neutral Kr atom interacting with a neutral Cd atom in vacuum, positive sign corresponds to δ+ on Cd, lowest electronic state obtained by scalar-relativistic r²SCAN → μ(R = 3.5 Å) -0.50 D
MgNi6Ge6 (space group P6/mmm), relaxed using the r2SCAN functional by r²SCAN + spin-orbit coupling → Fermi velocity averaged over the Fermi surface 4.13 ×10⁵ m/s
reaction of adsorbed Si2H6 with adsorbed F to give adsorbed SiH3SiH2 and HF on silicon-terminated IrSi(011) (lattice constants b < a < c) by r²SCAN+rVV10//rev-vdW-DF2 (remark: the same calculation in rev-vdW-DF2 missed its lab check; the path may rise further; only an estimate, as no saddle converged) → Ea relative to separately adsorbed reactants 0.31 eV
InGaZnO4 (space group P2/m), rhenium-on-gallium substitution (Re_{Ga}), Ga and Zn ordered in rows, charge +3, spin 1/2, about Cs symmetry, nucleus: Ga with 4 O at 1.84 to 1.93 Å, 3.29 Å from the atom with the most spin by DD-PBE0 on HSE06 geometries → CQ(⁶⁹Ga) 16.1 MHz, net unpaired spin inside the atomic Voronoi polyhedron 0.008 electrons